formula	symmetry	functional	computed minimum direct energy gap [eV]
Sb₄S₄I₃Cl	Cm, no. 8	r2SCAN+rVV10+SOC	1.144